- Bi2 Mo2 O7 in Fd-3m: r2SCAN+rVV10 mass density 8.39 g cm⁻³, cohesion energy 5.11 eV/atom, D(EF) 0.204 per eV per atom
- Be1 C1 N2(10-10) in P63cm: DFT-r2SCAN surface energy per unit area 0.83 J/m2
- B4 Ir8 Mn3 Pt1 in R3m: DFT-r2SCAN magnetic moment 0.00 μB/atom
- Cs2 H3 O8 P1 Se1 in P21/c: DFT-r2SCAN V/N 16.4 Å³/atom
- Ti1 V1 in Pm-3m: DFT-PBEsol magnetic moment 0.00 μB/atom
- Ge3 Li1 Zn1 in Pmc21: DFT-r2SCAN V/N 19.1 Å³/atom
- LuSc3O6 in R-3: DFT-r2SCAN V/N 12.5 Å³/atom
- Ag2S2O5 in P1: r2SCAN+rVV10 magnetic moment 0.00 μB/atom
- Si1 Y2 in I4/mmm: DFT-r2SCAN (remark: the magnetic order is undecided) magnetic moment 0.03 μB/atom
- Ba1 Fe2 N4 Ni2 in C2/c: DFT-r2SCAN V/N 14.2 Å³/atom
- Fe2O2(OH)2·H2O in P21: r2SCAN+U+rVV10 shear modulus G 57 GPa, Young's modulus of elasticity 146 GPa
- O7 P3(100) in Pnma: DFT-r2SCAN surface energy per unit area 0.07 J/m2